* In<sub>4</sub>As<sub>3</sub>Te (I-42m, tetragonal), (0 0 1) surface, terminated by half a plane of In, with 2 As beneath: r²SCAN+rVV10 workfunction 3.76 eV
* CeN (cerium mononitride) (Fm-3m, cubic), (1 0 0) surface, CeN-terminated, with CeN beneath: r2SCAN workfunction 1.48 eV
* AlIrO4 (Cmmm), (010) surface, ending in O over AlIrO2: r2SCAN workfunction 6.56 eV
* InPt<sub>4</sub>Gd (F-43m, cubic), (1 1 1) surface, terminated by 3 Pt, with Gd beneath: r2SCAN workfunction 5.24 eV
* Au<sub>2</sub>Mn (I4/mmm, tetragonal), (1 0 1) surface, terminated by half a plane of Au, with Mn beneath: r2SCAN workfunction 4.36 eV
* Al<sub>8</sub>Ca<sub>3</sub>Sr (R3m, rhombohedral), (01-12) surface, terminated by 6 Al, with 2 Ca beneath: r2SCAN workfunction 4.39 eV
* SnIrTm (P-62m, hexagonal), (10-10) surface, Tm-terminated, with Ir beneath: r2SCAN workfunction 3.72 eV
* Sn<sub>2</sub>Co<sub>3</sub>Zr<sub>2</sub> (R3m, rhombohedral), (10-11) surface, Sn-terminated, with Co, Zr, Co, Sn and Co beneath: r2SCAN workfunction 4.32 eV